DFT results

| crystal | system | method | remark | result |
|---|---|---|---|---|
| otherwise bare GaAs(110) surface under −3.0% biaxial strain | reaction H* + H* → H2(g) (recombinative desorption) at two bonded surface atoms (Ga-H and As-H), 1.27 nm² slab cell | r2SCAN+rVV10 | not checked against measurements | ΔE_rxn (separated products) 0.12 eV; ΔE(ads. products), pre-desorption reaction energy 0.05 eV; desorption energy of the gaseous product 0.07 eV |
| reaction CNH2* → NH2* + C* on Mo/Si-terminated tetragonal MoSi2(110) | - | rev-vdW-DF2 | not checked against measurements | ΔE of reaction with adsorbates at infinite separation -0.25 eV |
| elementary step HCOOH* → COOH* + H* on the Ir(111) surface precovered by 2.5 Me-amd nm⁻² | 1.61 nm² cell, Me-amd: N,N'-dimethylacetamidinate | rev-vdW-DF2 | not checked against measurements | ΔE of reaction with adsorbates at infinite separation -0.51 eV |
| reaction HfH(cyclo[CCHCHCHCH])Cp(NH)Cl* → HfH(cyclo[CCHCHCHCH])(NH)Cl* + (Cp)* on Hf/N-terminated HfN(100) | - | optB88-vdW//rev-vdW-DF2 | this method puts whole depositions too far uphill | ΔE of reaction with adsorbates at infinite separation -0.02 eV |
| a-SiO2 surface with an areal OH density of 4.1 × 10¹⁴ cm⁻² | reaction O-H* + O-SnMe3* → (O)2SnMe2* + CH4 (later ligand exchange; following O-H* + SnMe4 → O-SnMe3* + CH4; the grafted Sn is bonded to one O of the surface), periodic cell with a 1.45 nm² cross section | rev-vdW-DF2//r2SCAN+rVV10 | not checked against measurements; may be largely strain; one patch of a glass that a learned potential made | reaction energy to the separated products -0.22 eV; ΔE to the adsorbed products (before desorption) -0.41 eV; desorption energy of the gas-phase product 0.19 eV |
| H-transfer step from adsorbed BHBr2 to the Mo(111) surface, BHBr2* → BBr2* + H* | - | optB88-vdW//rev-vdW-DF2 | not checked against measurements | ΔE of reaction with adsorbates at infinite separation 0.43 eV |
| SiH2I2(ads) → SiH2I(ads) + I(ads) on Si-terminated Mo3Si(110) at an I precoverage of 5.9 nm⁻² | simulation cell of 1.35 nm² in the surface plane | r2SCAN+rVV10//rev-vdW-DF2 | not checked against measurements | ΔE of reaction with adsorbates at infinite separation 1.37 eV |
| O-precovered Ru(0001) (0.25 ML, hcp hollows, 2×2 overlayer) | reaction Si2Cl6 → SiCl3* + SiCl3* (dissociative adsorption; SiCl3 = trichlorosilyl), 1.01 nm² slab cell | r2SCAN+rVV10 | not checked against measurements | reaction energy ΔE, separated reactants → product -3.37 eV |
| amorphous SiOCN with 11% H (modelled as Si40O40N18C10H14) | reaction Si-O + HBr → Si-Br + H-O of one molecule with one Si-O bond, mean over 3 typical bonds | PBE0-D3(BJ) on r2SCAN+rVV10 geometries | the same calculation in r2SCAN+rVV10 missed its lab check on reaction energies; the glass is a bond-switching model; many such bonds gave no path; at some sites the attacked bond doesn't fully break | Δ_rE relative to the infinitely separated molecule and glass, negative if exoergic 1.49 eV |
| otherwise clean InAs(110) | reaction CH3* → CH2* + H* (decomposition of an adsorbed fragment; the group's H moves to a surface As atom that is bonded to its site, and its C atom bonds to a surface In atom that is two bonds from its site) at two bonded surface atoms (In-CH3 and As-H), 1.57 nm² cell | HSE06-D3(BJ)//r2SCAN+rVV10 | not checked against measurements | ΔE_rxn 1.97 eV |
| clean InP(001)-2×4 with mixed dimers | reaction Si2H6(g) → SiH3* + SiH3* (dissociative adsorption; SiH3 goes to the P atom and SiH3 to the In atom) at the two atoms of one dimer (bare In and bare P), 2.77 nm² cell | RPBE//r2SCAN+rVV10 | not checked against measurements; the path's product lies well above the lowest | reaction energy ΔE, separated reactants → product 0.48 eV |
| the reaction Al(Me-amd)(CH3)2* → Al(CH3)2* + Me-amd* on Al/Cu-terminated θ-CuAl2(101) | Me-amd: N,N'-dimethylacetamidinate | rev-vdW-DF2 | this method puts whole depositions too far uphill | ΔE of reaction with adsorbates at infinite separation 0.19 eV |